At the DFT (PBEsol) level, Pd2Pt7AuAg (space group No. 8) shows a mean density of states in a window of roughly ±0.4 eV centred on EF of 1.294 states/eV per atom.
At the SevenNet-l3i5+D3(BJ) (machine-learned potential) level, LuScO3 (space group R3m) shows an average volume per atom of 13.1 Å³/atom.
According to HLE16, Cs2ThI6 (space group No. 225) has a mean electronic dielectric constant ε∞ of 2.895, a direction-averaged n(0) of 1.702 and a birefringence Δn (ne − no) of 0.000.
According to r2SCAN meta-GGA, Sr3PtAl2InSb2 (space group No. 38) has an enthalpy of formation of -0.83 eV/atom.